{"formula": "ZnO", "sg": "F-43m, no. 216", "xc": "HSE06", "theoretical smallest direct band-gap energy Eg,dir [eV]": 2.41, "expt.": "band gap 3.27 eV (zinc blende)"}
{"formula": "Li3Y2GaN4", "sg": "P-3m1, no. 164", "xc": "r2SCAN", "theoretical smallest direct band-gap energy Eg,dir [eV]": 2.08}
{"formula": "Be2PtS3", "sg": "P-4m2, no. 115", "xc": "HSE06", "theoretical smallest direct band-gap energy Eg,dir [eV]": 2.45, "theoretical band-gap energy (incl. SOC) [eV]": 2.27, "formation energy ΔEcp relative to the most competing phases [meV/atom]": 12}
{"formula": "CaI2Cl4", "sg": "Imma, no. 74", "xc": "HSEsol", "theoretical smallest direct band-gap energy Eg,dir [eV]": 2.34, "theoretical band-gap energy (incl. SOC) [eV]": 2.20, "density ρ [g/cc]": 2.96, "formation energy ΔEcp relative to the most competing phases [meV/atom]": 75}
{"formula": "Sn(NH3)ICl", "sg": "P-1, no. 2", "xc": "HSE06", "theoretical smallest direct band-gap energy Eg,dir [eV]": 2.57}
{"formula": "YSc2Au3Sb4", "sg": "I-42d, no. 122", "xc": "HSE06", "theoretical smallest direct band-gap energy Eg,dir [eV]": 1.03}
{"formula": "Li2CdZnGa6As8", "sg": "Pmm2, no. 25", "xc": "HSE06", "theoretical smallest direct band-gap energy Eg,dir [eV]": 0.90}
{"formula": "Ca(OF2)2(PF6)2", "sg": "P-1, no. 2", "xc": "HSE06", "theoretical smallest direct band-gap energy Eg,dir [eV]": 6.22}